First-principles data

According to r2SCAN0, Ta substituting for Hf (site 4 of 4) in Hf4ZrS2Se8 (P3m1) (1 in 12) has a theoretical E_gap (HOMO-LUMO) of 0.000 eV.

According to MS-B86bl, Pd2In (Pnma) has an electronic DOS in a window of about ±0.4 eV centered on the Fermi energy of 0.410 states/eV per atom.

At the r2SCAN+D3(BJ)-ATM level, the (10-10) surface of CsVI3 (P63/mmc) (20.7 Å film) (remark: not the ground state) shows a surface energy per unit area of 0.15 J m⁻².

At the HSE level, the (010) surface of SrLaAuSTe2 (Cmcm) (21.6 Å film) shows a theoretical lowest direct band-gap energy E_dir of 1.349 eV.

According to r2SCAN+D4, the (110) face of Sr2AgBi (Fm-3m) (5.6 Å thick layer) has an E_vac − E_CBM of 2.79 eV.

At the SCAN+rVV10 level, the (10-10) face of CsK2At3 (P-3m1) (18.1 Å thick layer) (remark: doubtful: it includes the strain energy of another functional's geometry) shows a surface energy per unit area of 0.29 J m⁻².

At the HSE level, the neutral tin self-interstitial in Li2SnGeS4 (Cm) (32-atom simulation cell) shows a theoretical largest gap near E_F of 1.357 eV and a theoretical E_gap (HOMO-LUMO) of 1.357 eV.

According to vdW-DF-cx, a (110) surface slab of Zr4NS (film thickness ca. 8 Å, Miller indices {100} in the underlying tetragonal lattice, Te substitution at the outermost S positions) has an electronic DOS in a window of about ±0.2 eV centered on the Fermi energy of 0.754 states/eV per atom.

At the HSE level, the (110) face of BC8 silicon (d_slab = 7.0 Å, hydrogen termination) shows an ionisation energy of 5.07 eV.

At the LDA level, the (110) face of ZrPdAg (I4mm) (12.3 Å thick layer) shows an electronic DOS in a window of about ±0.2 eV centered on the Fermi energy of 0.645 states/eV per atom.

At the HSE level, Pt2Ni4Al5Ga (I4mm) (dopants close together) shows an electronic DOS in a window of about ±0.4 eV centered on the Fermi energy of 0.301 states/eV per atom.

According to GGA-PBEsol, a mercury atom occupying an aluminum lattice site (next to 10 Al) in LaMnAl11 (P-1) (site fraction 1/22) has an electronic DOS in a window of about ±0.4 eV centered on the Fermi energy of 0.471 states/eV per atom.

At the GGA-PBEsol level, Ba2VSe4 (P21/m) shows a theoretical band gap E_g of 0.00 eV.

According to r²SCAN, a neutral vacant germanium site in NaInGe (F-43m) (24-atom simulation cell) has an electronic DOS in a window of about ±0.4 eV centered on the Fermi energy of 0.131 states/eV per atom.

According to evGW@r2SCAN, Sb substituting for Bi in BiTaO4 (Pnc2) (1 in 4) has a theoretical largest gap near E_F of 4.497 eV and a theoretical E_gap (HOMO-LUMO) of 4.497 eV. Experimentally, undoped BiTaO4 (phase not stated) has a band gap of 2.6 eV.

According to DD-RSH-CAM, a cadmium atom occupying a scandium lattice site (site 2 of 2) in Y2Sc4InN7 (R-3m) (site fraction 1/12) has a theoretical largest gap near E_F of 1.603 eV and a theoretical E_gap (HOMO-LUMO) of 0.000 eV.

At the r²SCAN level, Cd2OSe (Cmc21) shows an electronic DOS in a window of about ±0.2 eV centered on the Fermi energy of 0.046 states/eV per atom.

At the HSE level, the (010) surface of Ag2GeSTe2 (Cmc21) (10.9 Å film) shows an ionisation energy of 5.57 eV.

According to GGA-PBEsol, the (010) face of Co2Ag3Al3 (Cm) (5.7 Å thick layer) has a net magnetization of 0.15 μB per atom.

According to HSE, a neutral vacant silicon site (site 5 of 7) in Si7C4Ge3 (P1) (28-atom supercell, referenced to the pure elements) (remark: doubtful: it includes the strain energy of another functional's geometry) has a formation enthalpy of 1.38 eV.

At the r²SCAN level, BaCaIrGa (R3m) shows an atomic volume of 32.6 Å³/atom.

According to rMS-RPBEl, the (100) face of Lu2Au2In (P4/mbm) (7.7 Å thick layer) (remark: doubtful: it includes the strain energy of another functional's geometry) has a surface energy per unit area of 1.32 J m⁻².

At the r²SCAN level, the (100) face of BaCrO4 (barium chromate) (Cmcm) (7.7 Å thick layer) shows an E_vac − E_CBM of 4.47 eV.

At the GGA-PBEsol level, Ti9Zn3C2N (P-3m1) shows a formation enthalpy of -0.70 eV per atom.